Computed values

We ran PET-OMat-S (machine-learned potential) on trigonal BaMoWO$_6$ (P312) and found that its frequency of the highest optical mode at Γ in the computed cell is 726.5 1/cm.